DFT results

crystal  system  theory  shortest distance from the molecule's Al to an inhibitor's N [Å]  precursor Al height above the top non-hydrogen atom of the undisturbed layer [Å]  sum of the Bader net atomic charges over the adsorbed molecule [e]
bare Ru(0001)  triisobutylaluminium adsorbed on a full inhibitor layer of aniline (bound by aniline → C6H6N* + ½ H2; 1.9 per nm²), 1.57 nm² cell  r²SCAN+rVV10  2.02  1.7  0.03